Calculated properties

## Mo5Co in C2/m, monoclinic
HSE06 results
calculated band gap: 0.00 eV

## LaMn2GeSi in I4mm, tetragonal, +1% isotropic strain within the (001) plane
PBEsol+DMFT results
calculated band gap: 0.00 eV